DFT results

Compound & System & Method & Mo-Br distance (reacting bond in the first reactant) [Å] & Mo-Br Mayer bond order (reacting bond in the first reactant) & Hirshfeld charge on the Mo in the first reactant [e] & Si-Si distance (reacting bond in the second reactant) [Å] & Si-Si Mayer bond order (reacting bond in the second reactant) & Hirshfeld charge on the Si at the reaction site in the second reactant [e] \\
\hline
gas-phase reaction MoO2Br2 + Si(OH)3(Si(OH)3) → MoO2(Si(OH)3)Br + SiBr(OH)3 & second reactant: a molecular model of an oxygen vacancy, which is an Si-Si bond; surface modeled: silica & ωB97X-D3(BJ) & 2.38 & 1.03 & 0.83 & 2.32 & 0.88 & 0.42 \\